Calculated properties

formula; space group; system; functional; remark; result
low-cristobalite SiO2(101) (single-silanol coverage: 4.9 nm⁻²); -; band of the torsion of OH bonded to Hf (one mode per cell) at the reacting site after the step Hf-O-H* + AlMe3 → Hf-O-AlMe2* + CH4 (earlier: HfCl4 binds at O-H and loses Cl as HCl, then H2O replaces the grafted group's Cl with OH, releasing HCl (three times)), lateral cell size 1.6 nm²; rev-vdW-DF2; "not checked against measurements; the product may have lower forms; less sure, as it couples to atoms that were held"; IIR per cell (E ⊥ surface) 8.8 km/mol
amorphous gallium-zinc oxide (1:2 Ga:Zn); -; Zn atom (bonded to 4 O at 1.92 to 1.98 Å) (the lower in coupling of 2 such), non-defective cell, melt-quench realization 6; DFT-r2SCAN; "such values missed their lab check; a learned potential made the glass"; "⁶⁷Zn quadrupolar coupling constant C_Q 7.8 MHz; electric field gradient asymmetry parameter 0.80"
rhombohedral BaTiO3; -; Fe substitutional on Ti (Fe_Ti); DFT-HSE06; "not converged with the cell's size; less sure for a partly filled d or f shell; a charge may not be stable; the host's gap is unsure; this method missed its lab check"; "(3+/2+) defect level above the top of the valence band 0.47 eV; (3+/2+) defect level below the bottom of the conduction band 3.69 eV"
β-Si3N4; P6_3/m; Al substitutional on Si next to an Al substitutional on Si (Al_Si–Al_Si), charge-state-specific ground-state geometry; DFT-HSE06; not checked against measurements; "lowest principal elastic dipole moment at charge 0 (positive sign: defect expands the lattice) 0.0 eV; intermediate principal elastic dipole component, charge 0 (sign convention: positive = expansive) 13.7 eV; maximum eigenvalue of the elastic dipole tensor Pij for q = 0 (positive = expansive) 17.4 eV"
clean Ir(111) surface; -; band of the symmetric C-H stretch of CH3 bonded to Ir (one mode per cell) at the reacting site after the step SiMe3* → SiMe2* + Me* (earlier: SiMe3(NMe2) dissociates at its bond to NMe2), lateral cell size 1.0 nm²; rev-vdW-DF2; the product may have lower forms; average interatomic distance in the bonds that stretch 1.101 Å
4H-SiC; -; vanadium substitutional on Si next to H at an interstitial site, 4H polytype, charge +1, spin 1/2, on the quasi-cubic site of Si, about C1 symmetry, nucleus: C with 3 Si at 1.87 to 1.88 Å and 1 V at 1.92 Å, 1.92 Å from the atom with the most spin; PBEsol on HSE06 geometries; -; "carbon-13 contact hyperfine coupling -10.2 MHz; axial component b of the carbon-13 hyperfine tensor (A∥ = a + 2b) 1.84 MHz; net unpaired spin inside the atomic Voronoi polyhedron 0.004 electrons"
Cd-doped 4H-SiC (P6₃mc, 3.0×10²¹ cm⁻³, 6.25% of Si sites substituted); -; ordered array of neutral impurities on hexagonal (h) sites, 4 nearest-neighbor C, pure host's r2SCAN lattice, local symmetry 3m, spin-orbit coupling neglected; HSE06 on r2SCAN geometries; "not checked against measurements; another form is close in energy, and other methods may prefer it; the valence band edge is ill-defined"; "change in energy with doping of the lowest level split from the top of the valence band, for majority spin -0.236 eV; spectral weight of the lowest level of the split valence band edge (majority spin) 69 %; energy of the second-lowest majority-spin VBM-derived level relative to the undoped VBM 1.306 eV; host VBM character of the second-lowest VBM-derived majority-spin level 19 %"
NiAl; Pm-3m; cleavage along the (210) plane, fracture surfaces ending in Ni and Al layers respectively, originally 0.64 Å apart; DFT-r2SCAN; r2SCAN probably overstates the clean faces' magnetism; "unrelaxed E_sep (opening δ = 1.4 Å) 3.111 J/m²; unrelaxed E_sep (opening δ = 1.9 Å) 3.810 J/m²; unrelaxed E_sep (opening δ = 2.6 Å) 4.320 J/m²; unrelaxed E_sep (opening δ = 3.6 Å) 4.613 J/m²; rigid separation energy in the large-separation limit 4.712 J/m²"
NbSi2; P6_222; vacancy-assisted Cr migration, substitutional on the Nb site, paired with a Nb vacancy, chemical potentials limited by the elemental phases or spontaneous vacancy formation, competing compounds neglected; PBEsol on r2SCAN geometries; "the same calculation in r2SCAN missed its lab check; an upper bound; diffusion in real samples may be far faster"; "Ea for diffusion, equilibrium cv, Nb-rich 8.57 eV; Ea for diffusion, equilibrium cv, Si-rich 6.59 eV"
clean Al(111) surface; -; "surface Al atom (bonded to 9 Al, and to F of the adsorbate; 0.3 Å above the adsorbate-free surface's top heavy atom) beside reacted SF6 (split into F3S (with no bond to the surface) and 3 × F (on Al)), surface concentration Γ = 0.91 nm⁻²"; r2SCAN+rVV10; other products may be lower; "min. Al-Al bond distance 2.81 Å; Al-Al bond length (max) 3.01 Å; aluminum–fluorine bond distance to the adsorbate 1.71 Å"
HCl-covered Si(111)-(2×2) adatom–rest-atom reconstruction (2.0 HCl per nm², starting from the bare surface); -; reaction HCl(g) → HCl(surface, split or whole), lateral cell area of 1.53 nm²; r2SCAN+rVV10; "this method missed its lab check on metals; a rebuilt layer, which a real surface needn't reach"; "average ΔE of reaction over the coverage range from zero to the present coverage -2.92 eV; coverage-averaged reaction energy, 0.7 nm⁻² → this coverage -2.85 eV"
amorphous indium-gallium oxide (3:1 In:Ga); -; O atom (bonded to 4 In at 2.08 to 2.23 Å), non-defective cell, melt-quench realization 5; HSE06 on r2SCAN geometries; "such values missed their lab check; a learned potential made the glass; the sign means little, as η is near 1"; ¹⁷O NMR quadrupolar coupling parameter C_Q -0.74 MHz
non-crystalline In–Ga–Zn oxide with [In]:[Ga]:[Zn] = 4:1:1; -; "In atom (bonded to 6 O; 3.40 Å from the defect) at an O vacancy with one H 4.2 Å away (charge -1; as H on metal; the missing O was bonded to 1 In and 2 Ga; the metals nearest to the vacant site are Zn at 1.7 Å, In at 1.8 Å, In at 2.3 Å, In at 2.4 Å and Ga at 3.5 Å)"; HSE06 on r2SCAN geometries; "such values missed their lab check, which had only other elements; a learned potential made the glass; metals trap two of the electrons, and in HSE06 such forms are almost never as stable as charge +1; the sign means little, as η is near 1"; ¹¹⁵In nuclear quadrupole coupling constant (C_Q) 122 MHz
slab model of the orthorhombic Pca21 ZrO2 (001) surface (free-standing, 6 cation layers); -; polar axis c, 1×2 cell, 2 OH⁻ on the positive face and 2 H⁺ on the negative face, co-doped with 1 Ta for Zr and 1 N for O per 53 Å² cell, dopants in the outermost cation layer at the negative face; r2SCAN on r2SCAN+rVV10 geometries; not checked against measurements; Ta incorporation energy (source: monoclinic TaON, sink: monoclinic ZrO2) -0.609 eV per Ta
clean (001) surface of anatase TiO2; -; etch step COF2(g) → COF (on 1 O and 1 Ti) + F (on 1 Ti) (COF2 breaking its C-F bond), lateral cell area of 1.28 nm²; ωB97M-V//r2SCAN+rVV10; "not checked against measurements; the adsorbed state is a chemically bound adduct; the path starts from an adduct; the surface is metastable, as it has a lower form"; initial-state adsorption energy E_ads (negative values indicate binding) -2.48 eV
HfSiO4; I4_1/amd; N substitutional on O next to a Ti substitutional on Hf (N_O–Ti_Hf), charge-state-specific ground-state geometry; DFT-HSE06; not checked against measurements; "relaxation volume of the defect with charge +1, electron chemical potential at the VBM -3.2 Å3; V_rel (q = +1, EF = CBM) 0.8 Å3; dE_f/dε_∥ ((001) biaxial strain, tension positive, charge state +1, EF = E_VBM) 115 meV/%; strain sensitivity of the defect formation energy under [100] uniaxial tensile stress, signed minimum over orientations (q = +1, Fermi level at VBM) 39 meV/%; max. dE_f/dε over orientations (uniaxial stress ∥ [100], tensile ε > 0, q = +1, EF = E_VBM) 70 meV/%"
ordered Mg0.5Zn0.5O; Pmc2_1; Fe substitutional on Zn (Fe_Zn), ordered alloy; DFT-HSE06; this method missed its lab check on levels; PL band width W(300 K) for hole capture by the 0 state 0.69 eV
first saddle point along the reaction coordinate for Ge–O cleavage by OH⁻ in water (GeO2 modeled as a Ge(OH)3-OGe(OH)3 cluster); -; "1 further explicit water, etchant at 1 mol/L, associative path; at this point: Ge-O forms and H transfer"; ωB97M-V/SMD//B3LYP-D4; -; "Ge-O Wiberg bond order (bond to the leaving group) 0.69; IAO-derived charge of the germanium center 1.71 e; leaving-oxygen IAO charge -0.96 e; WBI of the forming Ge–O bond 0.37"
Sn at the Ir(111)/TiN(111) coincidence interface with Ti-terminated TiN; -; interfacial solute density of one atom per 1.02 nm², 16:13 surface cells in coincidence at 13.9°, TiN side strained by 0.8% and 0.8%; DFT-PBEsol; "not checked against measurements; an idealized interface, with no sites tried inside the TiN"; min E_seg vs. substitutional solute in bulk Ir (E_seg < 0: segregation favored) -0.38 eV
clean TiN(100); -; ordered monolayer of the sulfonic acid C6H6O3S (R-SO3H → RSO3* + ½ H2, R = phenyl), 4.48 molecules per square nanometre, with 2 in the computational cell; rev-vdW-DF2; -; "number of adsorbate–surface bonds averaged over the molecules 2 per molecule; mean bond length between adsorbate O and surface Ti 2.08 Å"
tetragonal (P4mm) KNbO3(001) sandwiched between short-circuited Au(001) electrodes; -; 16-cation-layer film, bottom/top termination NbO2/KO, fcc-Au strained to the film lattice, abrupt monodomain model, upward polarization obtained by spontaneous switching of the downward state; PBEsol on r2SCAN+rVV10 geometries; "not checked against measurements; sensitive to the k-mesh; a band edge is near the Fermi level in r2SCAN+rVV10, so carriers may spill into the film"; electric field across the film thickness (negative when opposing the polarisation) 3.8 MV/cm
aminated monoclinic-phase HfO2(001) surface with 3.8 nm⁻² bridging NH2 plus 3.8 nm⁻² bridging OH; -; band of the symmetric C-H stretch of CH3 bonded to Si (3 modes per cell) at the reacting site after the step N-H* + SiMe3(NMe2) → N-SiMe3* + HNMe2, lateral cell size 1.1 nm²; DFT-PBEsol; "not checked against measurements; the product may have lower forms"; IIR per cell (E ⊥ surface) 3.0 km/mol
SrRuO3(001)/wz-GaN(0001)/SrRuO3(001) heterostructure in short circuit with RuO2 electrode termination at both interfaces; -; single domain, 8 cation planes thick, cubic perovskite SrRuO3 strained to the film's lattice; LDA on r2SCAN+rVV10 geometries; "the same calculation in r2SCAN+rVV10 missed its lab check; an electrode reconstructed; an interface reacted; a band edge may be pinned at the Fermi level; includes any change in the interface's bonding"; change in electron Schottky barrier height on polarization reversal (P away from minus toward the electrode) 1.09 eV
vacancy-compensated Ca-doped Pca2₁ HfO2, Ca on 6.25% of cation sites and vacancies on 3.12% of O sites; -; biaxially strained (+2%) (111) film, single Hf30Ca2O62 SQS, coherent polarization reversal through the tetragonal structure; r2SCAN+rVV10; the tetragonal structure is distorted; "mean anion displacement relative to the cations 0.438 Å; path-averaged effective charge of an anion -1.94 e"